C14H8N6O2 (space group P21/c)
functional: r²SCAN+rVV10
calculated direct band gap: 1.90 eV

PaO(PO4) (space group C2/c)
functional: DFT-HSE06
calculated direct band gap: 5.02 eV
calculated Eg^SOC: 4.72 eV
calculated lowest direct bandgap including spin-orbit interaction: 4.72 eV

C12H8N4S (space group C2/c)
functional: DFT-HSE06
calculated direct band gap: 3.62 eV
calculated Eg^SOC: 3.56 eV

Cu2MnHfS4 (space group I-42m)
functional: DFT-HSE06
calculated direct band gap: 2.69 eV
calculated Eg^SOC: 2.61 eV

Bi3Zn2Ta3O14 (space group R-3m)
functional: DFT-r2SCAN
calculated direct band gap: 2.90 eV
calculated Eg^SOC: 2.28 eV

AcMgPuO6 (space group P312)
functional: DFT-HSE06
calculated direct band gap: 2.94 eV

ZnSO4·H2O (space group C2/c)
functional: GW (G0W0 from r²SCAN)
calculated direct band gap: 8.11 eV
quasiparticle residue at the top of the valence band: 0.81
quasiparticle weight at the conduction band minimum: 0.86
calculated Eg^SOC: 8.11 eV
calculated lowest direct bandgap including spin-orbit interaction: 8.11 eV

Ba3NBr3 (space group C2/m)
functional: DFT-HSE06
calculated direct band gap: 2.64 eV
calculated Eg^SOC: 2.51 eV